First-principles data

wurtzite InAs (space group P63mc), neutral As-on-In antisite, 36-atom cell
functional: r²SCAN
avg. 1NN radial relaxation around the defect (+ outward, − inward): -0.022 angstrom
maximum displacement of a host atom from its unrelaxed position: 0.037 angstrom

hexagonal molybdenum monophosphide
functional: r²SCAN
DOS within ~0.2 eV of E_F: 0.375 states/eV per atom
average band velocity magnitude at E_F: 6.371 10⁵ m/s

monoclinic MoWGe2Si2 (space group C2/m, No. 12)
functional: PET-OMat-S (machine-learned potential)
formation energy from the elements: -0.18 eV atom⁻¹

rhombohedral NbScC2(10-10) surface (space group R-3m, No. 166), 5.5 Å thick layer
functional: GGA-PBE
vacuum work function: 3.84 eV

alpha-quartz silicon(IV) oxide(0001) surface (space group P3_121, No. 152), 9.1 Å thick layer
functional: GGA-PBEsol
CBM depth below vacuum: 4.69 eV
lab value: SiO2 (amorphous): electron affinity = 0.9 eV (298 K)

hexagonal Ga2La(11-20) surface (space group P6/mmm, No. 191), 10.7 Å thick layer
functional: DFT-LDA
remark: doubtful: it includes the strain energy of another functional's geometry
γ_surf: 1.48 J/m^2

B3NP2 (space group Imm2), (100) surface, 6.0 Å film
functional: vdW-DF-cx
remark: doubtful: it includes the strain energy of another functional's geometry
γ_surf: 1.67 J/m^2

C4AsP3Te2, sheet
functional: GGA-PBEsol
remark: doubtful
vacuum work function: 4.76 eV

luzonite Al0.25Ga0.75As (space group P-43m, No. 215)
functional: r²SCAN
calculated electronic band gap: 1.06 eV
lab value: Al0.25Ga0.75As (alloy, F-43m): band gap = 1.81 eV (film, 300 K, direct, reflectivity)

A15 AuNb3
functional: GGA-PBEsol
formation energy from the elements: -0.14 eV atom⁻¹

Au4As5P (space group Cm)
functional: r²SCAN
enthalpy of mixing ΔH_mix from the C2/m end members Au2P3 and Au2As3: 33.34 meV atom⁻¹

HfSnS2Se2 (space group P3m1), neutral Se-on-S antisite (next to 3 Sn), 24-atom cell, from the pure elements
functional: PET-OMat-S (machine-learned potential)
remark: doubtful: it includes the strain energy of another functional's geometry
ΔE_f: 0.12 eV

Mo4SeS3Te4, neutral Mo-site vacancy (V(Mo)) (next to 3 S and 3 Te) in a sheet, 36-atom supercell
functional: r²SCAN
remark: doubtful
net μ_spin per cell: 0.000 Bohr magnetons

O3-lithium cobalt dioxide, Sn replacing Co (Sn(Co)), 1-in-13 doping, with +2% equibiaxial strain parallel to (0001)
functional: r²SCAN
remark: doubtful: it includes the strain energy of another functional's geometry
substitution energy E_sub: 0.44 eV

monoclinic NiMn3F8 (space group P2/m, No. 10), neutral Ni antisite on the Mn site (Ni(Mn)) (site 2 of 2), 24-atom supercell
functional: HSE
calculated largest spacing between adjacent energy levels near the Fermi level: 4.335 eV
calculated energy gap between occupied and unoccupied states: 4.335 eV
net μ_spin per cell: 9 Bohr magnetons
maximum local spin moment: 4.645 Bohr magnetons

monoclinic Cr3Ag3SeS2Te3 (space group Cm, No. 8)
functional: DFT-LDA
maximum local spin moment: 2.612 Bohr magnetons
enthalpy of mixing ΔH_mix from the R3m end members AgCrSeTe and AgCrSTe: -3.481 meV atom⁻¹

BaNCSCl (space group P21/m), (010) surface, 6.9 Å film
functional: PBE0@PBE
calculated lowest direct band-gap energy E_dir: 5.878 eV

rock-salt lanthanum monosulphide(001) surface, 17.4 Å thick layer
functional: PET-OMat-S (machine-learned potential)
γ_surf: 0.51 J/m^2

monoclinic AgAuNb2Sc2(010) surface (space group Cm, No. 8), 7.6 Å thick layer
functional: GGA-PBE
γ_surf: 1.47 J/m^2

rhombohedral Ta2AgLiO6 (space group R3, No. 146), neutral Ta-site vacancy (V(Ta)) (site 2 of 2), 40-atom supercell
functional: TPSS
net μ_spin per cell: 1 Bohr magnetons
maximum local spin moment: 0.351 Bohr magnetons

trigonal GaInPSb(11-20) surface (space group P3m1, No. 156), 6.4 Å thick layer
functional: r²SCAN
remark: doubtful: it includes the strain energy of another functional's geometry
γ_surf: 0.35 J/m^2

orthorhombic AgRb2Sb (space group Cmcm, No. 63), Mg replacing Ag (Mg(Ag)), 25% Mg substitution
functional: GGA-PBEsol
remark: doubtful
net μ_spin per cell: 0.049 Bohr magnetons
maximum local spin moment: 0.001 Bohr magnetons

rock-salt caesium chloride(110) surface (space group Fm-3m, No. 225), 9.8 Å thick layer
functional: DFT-LDA
remark: doubtful: it includes the strain energy of another functional's geometry
γ_surf: 0.25 J/m^2

β-trigermanium tetranitride(0001) surface, 7.7 Å thick layer
functional: revPBE+D3(BJ)
calculated lowest direct band-gap energy E_dir: 0.830 eV